Computed values

[r2SCAN] (11-20)-oriented α-Li3AlH6 surface (remark: may be polar): surface energy = 0.96 J/m2
[HSE06] TiSn2O6 (P42/mnm, No. 136): calculated band gap = 3.54 eV
[r2SCAN+rVV10] (100)-oriented ABW-type LiZnPO4·H2O surface: surface energy = 0.76 J/m2
[r2SCAN+U] LiNiMnO4 (Imma, No. 74): energy of formation = -1.71 eV/atom